At the r²SCAN level, lanthanum silver telluride (La5AgTe4) (C2/m, No. 12) shows a ΔHf of -1.50 eV atom⁻¹.
According to r²SCAN, Ag7Ga (P4/mmm) has a volumetric mass density of 10.01 g/cc, an E_hull (compound itself excluded from the hull) of 14 meV/atom, a cohesive energy of 2.86 eV atom⁻¹ and a Fermi-level density of states of 0.27 per eV per atom.
According to HSE06, Cu2ZnSnTe3Se (P1, No. 1) has a theoretical minimum vertical gap between the valence and conduction bands of 0.70 eV and a theoretical Eg (with SOC) of 0.44 eV.
In experiments on Ca3Al2O6 (Pa-3), the Young's modulus is 145 GPa. At the r²SCAN level, Ca3Al2O6 (C3A) (R-3, No. 148) shows a shear modulus G of 55 GPa and a modulus of elasticity in tension of 143 GPa.
At the BEEF-vdW, on RPBE's structures level, the (100) surface plane of Cs-Au-Bi compound CsAu4Bi12 (Im-3, No. 204) (remark: relaxed again to a volume 8% larger than its try's) shows an energy of adsorption Ead of hydrogen at the BEEF-vdW level of 0.48 eV, a ΔE_CO* (BEEF-vdW) of -0.17 eV and a BEEF-vdW adsorption energy difference E_ads(H) − E_ads(CO) of 0.65 eV.
According to HSE06+D3, dysprosium indium oxide (Dy3In5O12) (Ia-3d, No. 230) (remark: 4f levels left out) has a theoretical electronic band gap of 3.54 eV.
At the r²SCAN level, a neutral missing Hf atom in Hf-Ag-Ga compound Hf3Ag4Ga4 (Immm, No. 71) shows a change in net magnetic moment per vacancy of 0.00 μ_B.
At the r²SCAN level, H at an interstitial site in Pb16Zr12Ti3RuO48 (P1, No. 1) shows a binding energy of a single interstitial H atom of 0.02 eV, an effective volume of one added hydrogen atom of 9.7 Å3 and a Δμ_tot of the cell upon incorporation of a single H atom of -1 μ_B.
According to r²SCAN, the (010) surface of ScTa2C3 (Immm) has a r2SCAN-calculated energy of nondissociative adsorption of H2O of -0.68 eV.
In the lab, ZnSnO3 (R3c) shows a band gap of 3.4 eV. According to HSE06, LiNbO3-type zinc tin trioxide (R3c, No. 161) has a theoretical electronic band gap of 3.21 eV.
At the the study of doping limits (r²SCAN, against HSE06's band edges) level, antiperovskite Mg3AsN (Pm-3m) shows an EC − EF at the n-type doping limit of 0.33 eV, a p-type Fermi-level pinning energy above the valence-band maximum of -0.13 eV and a max(n-type doping limit below CBM, p-type doping limit above VBM) of 0.33 eV.
At the r²SCAN level, the (112) surface plane of Ru2P (diruthenium phosphide) (Pnma, No. 62) shows a work function of 4.66 eV.